DFT results

KScS2 (potassium scandium sulfide) (space group R-3m) by MS1 → energy of formation -1.9 eV/atom
SrAuSn (space group P4/nmm) by r2SCAN+SOC → energy of formation -0.7 eV/atom
ordered SnS0.25Se0.5Te0.25 (space group P2/m) by DFT-LDA → energy of formation -0.4 eV/atom
V5Pd (space group Cmmm) by MS-B86bl → energy of formation -0.1 eV/atom
TlMgAlI2Br4 (space group C2) by PET-OMAD-S+D3(BJ) (machine-learned potential) → energy of formation -1.3 eV/atom
La-Sr-Ca compound LaSr2Ca3 (space group P4/mmm) by HSE (remark: doubtful: it includes the strain energy of another functional's geometry) → energy of formation 0.1 eV/atom
Rb2CaF4 (rubidium calcium fluoride) (space group I4/mmm) by DFT-LDA (remark: doubtful: it includes the strain energy of another functional's geometry) → energy of formation -3.4 eV/atom
Ba-Ir-Ni-Cu compound BaIrNiCu (space group R3m) by DFT-LDA → energy of formation 0.0 eV/atom
Ca2PbTe3 (calcium lead telluride) (space group P-3m1) by DFT-LDA → energy of formation -1.2 eV/atom
YPdRhGe2 (space group I-4m2) by DFT-LDA → energy of formation -0.9 eV/atom
Ru-Cu-Al compound Ru2CuAl3 (space group P4/mmm) by OFR2 → energy of formation -0.6 eV/atom
Ge2TiNbO6 (space group R3) by HSE (remark: doubtful: it includes the strain energy of another functional's geometry) → energy of formation -2.1 eV/atom
Pt-Cd-Cu compound Pt2CdCu (space group P4/mmm) by r2SCAN+D3(BJ)-ATM+SOC → energy of formation -0.2 eV/atom
B5N3As2 (space group Imm2) by HSE (remark: doubtful: it includes the strain energy of another functional's geometry) → energy of formation -0.3 eV/atom
La2ZnHgHf2As6 (space group Pm) by TM (remark: doubtful: it includes the strain energy of another functional's geometry) → energy of formation -0.9 eV/atom
W2AlSb3 (space group P-4m2) by rSCAN → energy of formation 0.3 eV/atom